According to r2SCAN, with a whole hole, CN2Zn (space group I-42d, tetragonal) (element: N, hole: whole) has a first inflection of the N K edge with a whole hole of 400.1 eV, a first peak of the N K edge with a whole hole of 400.6 eV, a cross-section at the first peak of the N K edge with a whole hole of 2.235 Mb and a tallest peak of the N K edge with a whole hole of 400.6 eV.

According to r2SCAN, with a whole hole, sinoite (N2OSi2) (element: N, hole: whole) has a first inflection of the N K edge with a whole hole of 402.2 eV, a first peak of the N K edge with a whole hole of 402.9 eV, a cross-section at the first peak of the N K edge with a whole hole of 2.200 Mb and a tallest peak of the N K edge with a whole hole of 402.9 eV.